At the vdW-DF-cx level, HfNb<sub>3</sub>O<sub>8</sub> in Pmmm, #47 (under uniaxial strain of -1% in the [100] direction) shows a D(E) averaged from about 0.4 eV below to about 0.4 eV above E<sub>F</sub> of 0.435 states/eV per atom. According to DFT (PBEsol), In<sub>3</sub>ZnCo<sub>8</sub>Mn<sub>4</sub> in Pm-3m, #221 ((110) biaxial strain, ε = +1%) has a D(E) averaged from about 0.4 eV below to about 0.4 eV above E<sub>F</sub> of 1.043 states/eV per atom, a spin polarization near E<sub>F</sub> of 21.51 %, a maximum atom-resolved spin moment of 3.207 μ_B, an E<sub>strain</sub> of 2.687 meV/atom and a mean biaxial stress (tension positive) of 3.338 GPa. According to optPBE-vdW, PtNi<sub>3</sub>Pd<sub>8</sub> in P1, #1 has a D(E) averaged from about 0.4 eV below to about 0.4 eV above E<sub>F</sub> of 1.605 states/eV per atom, a spin polarization near E<sub>F</sub> of -40.54 % and a maximum atom-resolved spin moment of 0.882 μ_B. According to DFT (r2SCAN), Ni<sub>2</sub>WTiSi<sub>2</sub> in P2<sub>1</sub>/m, #11 has a D(E) averaged from about 0.4 eV below to about 0.4 eV above E<sub>F</sub> of 0.587 states/eV per atom. At the DFT (PBEsol) level, Co<sub>3</sub>W in R-3m, #166 shows a D(E) averaged from about 0.4 eV below to about 0.4 eV above E<sub>F</sub> of 0.838 states/eV per atom, a spin polarization near E<sub>F</sub> of -4.72 % and a maximum atom-resolved spin moment of 0.277 μ_B. At the DFT (r2SCAN) level, Ni<sub>5</sub>Cu<sub>5</sub>Co<sub>2</sub> in C2/m, #12 shows a D(E) averaged from about 0.4 eV below to about 0.4 eV above E<sub>F</sub> of 0.840 states/eV per atom, a spin polarization near E<sub>F</sub> of -60.22 % and a maximum atom-resolved spin moment of 2.044 μ_B. At the vdW-DF2 level, Ag3Rh3Ni6Al4 in Cm shows a D(E) averaged from about 0.4 eV below to about 0.4 eV above E<sub>F</sub> of 0.844 states/eV per atom. At the hybrid DFT (HSE06) level, Hf<sub>4</sub>CAs in I4<sub>1</sub>md, #109 shows a D(E) averaged from about 0.4 eV below to about 0.4 eV above E<sub>F</sub> of 0.336 states/eV per atom. At the DFT-LDA level, CrSn2O6 in P42/mnm (-2.4% uniaxial strain along [110]) shows a D(E) averaged from about 0.4 eV below to about 0.4 eV above E<sub>F</sub> of 0.251 states/eV per atom, a spin polarization near E<sub>F</sub> of 99.42 % and a maximum atom-resolved spin moment of 1.936 μ_B. According to OFR2, PdSc in Cmmm, #65 has a D(E) averaged from about 0.4 eV below to about 0.4 eV above E<sub>F</sub> of 0.670 states/eV per atom. According to DFT-LDA, triclinic C10H12Cl2AgN4O2 in P-1 (at 6 GPa) (remark: doubtful: the average over energy may be far from the value at the Fermi level itself, and can even change the other way) has a D(E) averaged from about 0.4 eV below to about 0.4 eV above E<sub>F</sub> of 0.086 states/eV per atom. At the TASK level, ordered Ni<sub>3</sub>Si<sub>0.5</sub>Ge<sub>0.5</sub> in R-3m, #166 shows a D(E) averaged from about 0.4 eV below to about 0.4 eV above E<sub>F</sub> of 0.643 states/eV per atom. According to DFT (PBEsol), AuZnNi<sub>8</sub>Sc<sub>2</sub> in P-4m2, #115 has a D(E) averaged from about 0.4 eV below to about 0.4 eV above E<sub>F</sub> of 0.898 states/eV per atom. According to DFT (r2SCAN), LaNiNb2O7Br in P4/mmm has a D(E) averaged from about 0.4 eV below to about 0.4 eV above E<sub>F</sub> of 0.140 states/eV per atom. At the optB88-vdW level, Cu<sub>2</sub>GeSe<sub>3</sub> (copper germanium selenide) in Fdd2, #43 shows a D(E) averaged from about 0.4 eV below to about 0.4 eV above E<sub>F</sub> of 0.181 states/eV per atom. According to mTASK, Al<sub>3</sub>Co<sub>6</sub>Y<sub>2</sub>B in P-6m2, #187 has a D(E) averaged from about 0.4 eV below to about 0.4 eV above E<sub>F</sub> of 0.557 states/eV per atom, a spin polarization near E<sub>F</sub> of -16.45 % and a maximum atom-resolved spin moment of 1.314 μ_B. At the rev-vdW-DF2 level, CdGeTeO<sub>6</sub> in P-31m, #162 shows a D(E) averaged from about 0.4 eV below to about 0.4 eV above E<sub>F</sub> of 0.573 states/eV per atom. At the LAK level, ordered Sn<sub>0.5</sub>Ge<sub>0.5</sub>C<sub>2</sub> in P-3m1, #164 shows a D(E) averaged from about 0.4 eV below to about 0.4 eV above E<sub>F</sub> of 0.131 states/eV per atom. According to DFT (r2SCAN), WHfO<sub>4</sub> in P4/nmm, #129 ((001) biaxial strain, ε = +1%) has a D(E) averaged from about 0.4 eV below to about 0.4 eV above E<sub>F</sub> of 0.660 states/eV per atom, an E<sub>strain</sub> of 4.025 meV/atom and a mean biaxial stress (tension positive) of 6.833 GPa. According to DFT (r2SCAN), GeSi<sub>3</sub>C<sub>3</sub>Sn in P3m1, #156 (under uniaxial strain of -2% in the [0001] direction) has a D(E) averaged from about 0.4 eV below to about 0.4 eV above E<sub>F</sub> of 0.102 states/eV per atom and a stress along the uniaxial loading direction (positive for tension) of -7.164 GPa. At the DFT (r2SCAN) level, Co<sub>3</sub>FeSi<sub>2</sub> in Cm, #8 (ordering with Cm symmetry, 53% of pairs unlike) shows a D(E) averaged from about 0.4 eV below to about 0.4 eV above E<sub>F</sub> of 0.575 states/eV per atom, a spin polarization near E<sub>F</sub> of -31.86 % and a maximum atom-resolved spin moment of 1.953 μ_B. According to DFT (r2SCAN), Ru<sub>2</sub>V<sub>2</sub>Ti<sub>2</sub>ScZr in P-4m2, #115 has a D(E) averaged from about 0.4 eV below to about 0.4 eV above E<sub>F</sub> of 0.537 states/eV per atom and a maximum atom-resolved spin moment of 2.429 μ_B. At the HSE12s level, PtAgB in P-3m1, #164 (under uniaxial strain of -2% in the [11-20] direction) (remark: doubtful: the cells may differ in a second way, such as a distortion that only some of them made, so their differences needn't come from the stated change) shows a D(E) averaged from about 0.4 eV below to about 0.4 eV above E<sub>F</sub> of 0.308 states/eV per atom. At the DFT (r2SCAN) level, BiPb<sub>4</sub>SbBr<sub>2</sub> in Cmmm, #65 shows a D(E) averaged from about 0.4 eV below to about 0.4 eV above E<sub>F</sub> of 0.295 states/eV per atom and a total energy with respect to the P2/m-ordered phase of 127.3 meV/atom.